Calculated properties

When Ba$_2$InPaO$_6$ in I4/m is calculated with r2SCANh, the computed energy band gap is 4.71 eV.
We ran r2SCAN+U on CoWO3(BO3) in P-1 and found that its ρ is 5.88 g/cm3 and its energy relative to competing phases is 126 meV/atom.
We ran r2SCAN meta-GGA on Sr2Th4H13 in P4mm and found that its net magnetization is 0.00 μB/atom.
We ran r2SCAN+U on NiTeO$_4$ in P2$_1$/c and found that its shear elastic modulus is 93 GPa and its modulus of elasticity in tension is 235 GPa.
We ran r2SCAN+U+rVV10 on NiIrCl$_5$ in C2/m (remark: the magnetic order is undecided) and found that its saturation magnetic polarisation J$_s$ is 0.16 T and its FM stabilisation energy against the most favourable competing order is 0.0 meV per magnetic atom.
When MnCo$_2$Ir in Fm$\bar{3}$m is calculated with r2SCAN meta-GGA, the ΔE$_f$ is -0.15 eV atom⁻¹.
We ran PBEsol+DMFT at 600 K with a fixed double counting, paramagnetic on Co2Ni in Fd-3m (double counting: fixed, bands: pbesol, kelvin: 600) and found that its PM-state E$_{gap}$ (DMFT) is 0.0 eV, its m*/m$_{band}$ (DMFT) is 2.57, its γ per formula unit (DMFT) is 93.6 mJ/(mol K²), its largest dynamically screened local magnetic moment along a single axis in the paramagnetic phase (DMFT) is 0.96 μ_B and its largest DMFT instantaneous local moment m$_{inst}$ along the spin quantisation axis is 1.63 μ_B.
When Y$_2$ZnGeO$_6$ in P$\bar{1}$ is calculated with r2SCAN meta-GGA, the atomic volume is 13.5 Å³/atom.